Computed values

At the DFT (r2SCAN) level, InCa2SbO6 (P2_1/c, no. 14) shows an energy separation between the two highest valence bands of 0.00 eV.
At the DFT (r2SCAN) level, InPF6 (R-3m, no. 166) shows an energy separation between the two highest valence bands of 2.19 eV.
According to DFT (r2SCAN), Pm2MgTiO6 (P21/c) has an energy separation between the two highest valence bands of 0.00 eV.
According to r²SCAN+rVV10, Ga2BaTe4 (Cccm, no. 66) has an energy separation between the two highest valence bands of 0.00 eV.
At the r²SCAN+rVV10 level, SiBr2F10 (P21/c) shows an energy separation between the two highest valence bands of 0.00 eV.
According to DFT (r2SCAN), PdNa2H2F8 (C2/m, no. 12) has an energy separation between the two highest valence bands of 0.03 eV.
At the r²SCAN+rVV10 level, Ge2OF2 (C2/m, no. 12) shows an energy separation between the two highest valence bands of 0.34 eV.
According to DFT (r2SCAN), Sb2O3 (P212121) has an energy separation between the two highest valence bands of 0.00 eV.
According to DFT (r2SCAN), Bi24V2O41 (P222) has an energy separation between the two highest valence bands of 0.29 eV.
According to DFT (r2SCAN), Na3NpZr2N6 (C2/m) has an energy separation between the two highest valence bands of 0.43 eV.
At the DFT (r2SCAN) level, SnZn2F6 (P-31m, no. 162) shows an energy separation between the two highest valence bands of 1.83 eV.
At the r²SCAN+rVV10 level, CdSbCl (Ima2, no. 46) shows an energy separation between the two highest valence bands of 1.29 eV.
According to DFT (r2SCAN), RbF3 (P2_12_12_1, no. 19) has an energy separation between the two highest valence bands of 0.00 eV.
According to DFT (r2SCAN), Er3NdS6 (P2_1/m, no. 11) has an energy separation between the two highest valence bands of 0.33 eV.
According to DFT (r2SCAN), TiCoRuAl (F-43m) has an energy separation between the two highest valence bands of 0.00 eV.
At the r²SCAN+rVV10 level, Na2ZrGeTe4 (P2/m) shows an energy separation between the two highest valence bands of 0.88 eV.
At the DFT (r2SCAN) level, ternary skutterudite Co2Ge3Se3 shows an energy separation between the two highest valence bands of 0.60 eV.
At the r²SCAN+rVV10 level, Cs(C2HO4)(C2H2O4)·2H2O (P-1, no. 2) shows an energy separation between the two highest valence bands of 0.00 eV.
According to r²SCAN+rVV10, TlSbH2F8 (C2/m, no. 12) has an energy separation between the two highest valence bands of 1.37 eV.
At the r²SCAN+rVV10 level, SnYRbCl6 (P312, no. 149) shows an energy separation between the two highest valence bands of 1.46 eV.
According to r²SCAN+rVV10, ZnTl2GeSe4 (I-42m, no. 121) has an energy separation between the two highest valence bands of 0.74 eV.
At the r²SCAN+rVV10 level, LiBa2LaTe4 (P2/m) shows an energy separation between the two highest valence bands of 0.00 eV.
According to DFT (r2SCAN), TaBiSr2O6 (C2/m, no. 12) has an energy separation between the two highest valence bands of 1.56 eV.
According to DFT (r2SCAN), Rb2Na4P6O18·6H2O (P-1, no. 2) has an energy separation between the two highest valence bands of 0.00 eV.
At the r²SCAN+rVV10 level, TlCsSiSeS2 (C2/m, no. 12) shows an energy separation between the two highest valence bands of 0.02 eV.
According to DFT (r2SCAN), Sr2Bi2O5 (Pnma) has an energy separation between the two highest valence bands of 0.00 eV.
At the DFT (r2SCAN) level, orthorhombic ZnSnN2 (Pna21) shows an energy separation between the two highest valence bands of 0.00 eV.
According to DFT (r2SCAN), Sr2PtO3 (Immm) has an energy separation between the two highest valence bands of 0.08 eV.
At the r²SCAN+rVV10 level, C17H11Br2NO2 (P-1) shows an energy separation between the two highest valence bands of 0.15 eV.
At the r²SCAN+rVV10 level, Ag2In2SiSe6 (Cc) shows an energy separation between the two highest valence bands of 0.08 eV.
According to r²SCAN+rVV10, Li2Rb2GeS4 (C2/c, no. 15) has an energy separation between the two highest valence bands of 0.01 eV.
At the r²SCAN+rVV10 level, C13H13N3OS (P2_1, no. 4) shows an energy separation between the two highest valence bands of 0.00 eV.